DFT results

compound  symmetry  case  method  remark  surface energy [J/m2]  expt.
(11-20)-oriented ordered Ga0.5Al0.5N surface  No. 156  t_film = 9.4 Å  RPBE  doubtful: it includes the strain energy of another functional's geometry  1.84  -
IrCo2  C2/c  (001) surface, 8.3 Å film  PET-OMat-S (machine-learned potential)  -  2.10  -
(001)-oriented HfPdSi surface  No. 62  t_film = 15.0 Å  DFT (LDA)  doubtful: it includes the strain energy of another functional's geometry  2.90  -
(11-20)-oriented CoNiSi4 surface  No. 166  t_film = 7.5 Å  DFT (r2SCAN)  -  1.71  -
(010)-oriented brookite titanium dioxide surface  No. 61  t_film = 9.2 Å  DFT-PBEsol  -  1.00  TiO2 (brookite, Pbca): mean surface energy 1 J/m² (calorimetry)
sodium ferrite (NaFeO2)  No. 166  (11-20) face, t_film = 4.3 Å  RPBE  doubtful: it includes the strain energy of another functional's geometry  0.41  -
TaTi  Pm-3m  (110) surface, 4.6 Å film  EAM (force field)  -  1.60  -
(010)-oriented ordered Mg0.25Cd0.25Zn0.5O surface  No. 38  t_film = 12.0 Å  CHGNet 0.3.0+D3(BJ) (machine-learned potential)  -  2.00  -